Calculated properties

| Formula | Symmetry | Case | expt. | Functional | Remark | Result |
|---|---|---|---|---|---|---|
| YTi2Ru3 | P4/mmm | (110) surface, 6.6 Å film | - | BLYP | - | work function Φ 3.30 eV |
| HgSrO$_2$ | - | (11-20) thin film, about 12 Å thick, with magnesium in place of the outermost mercury | - | HSEsol | - | computed minimum direct band gap 3.567 eV |
| NiCu$_3$Sr$_2$As$_4$ | P-4m2 | neutral vacant As site (site 2 of 3), cell size N$_{atoms}$ = 30 | - | PBEsol+DMFT | - | largest screened d-shell local moment in the paramagnetic phase 0.231 μB; largest instantaneous d-shell magnetic moment 0.989 μB |
| Ge$_2$As$_2$Te$_5$ | P-3m1 | Nb substituting for As, 1 out of 8 | - | r2SCAN+rVV10 | - | net magnetic moment of the simulation cell (spin only) 2 μB; largest atomic spin magnetic moment 1.389 μB |
| MgLaSn | I4/mmm | (100) surface, 6.8 Å film | - | r2SCAN+SOC | doubtful: it includes the strain energy of another functional's geometry | surface energy 1.09 J/m² |
| wurtzite SiC | - | Sn substituting for Si, 1 out of 24 | undoped SiC (2H, P63mc): band gap 3.2 eV | DD-RSH-CAM | - | computed maximum gap around the Fermi energy 3.447 eV; computed gap between the highest occupied and lowest unoccupied levels 3.447 eV |
| Ni$_4$Pd | C2/m | (100)-oriented surface, film thickness 3.6 Å | - | MEAM (force field) | - | surface energy 1.69 J/m² |
| In$_4$AgCuAu$_2$Te$_8$ | Amm2 | - | - | PET-OMAD-S+D3(BJ) (machine-learned potential) | - | ΔE$_f$ -0.07 eV/atom |
| Ga$_6$P$_2$AsSb$_3$ | P3m1 | Si substituting for Sb (site 2 of 3), 1 out of 9 | - | BEEF-vdW | doubtful | energy of substitution 0.39 eV |
| Y3AuAl3Si2 | P31m | - | - | DFT-HSE06 | - | D(E) averaged from about 0.4 eV below to about 0.4 eV above E$_F$ 0.368 states/eV per atom |
| GaAgSc$_2$ | P4/mmm | Sn substituting for Ga, 1 out of 8 | - | DFT-HSE06 | - | D(E) averaged from about 0.4 eV below to about 0.4 eV above E$_F$ 0.484 states/eV per atom |
| TiSn$_2$S$_4$Se$_2$ | C2/m | - | - | rVV10 | - | ΔE$_f$ -0.66 eV/atom |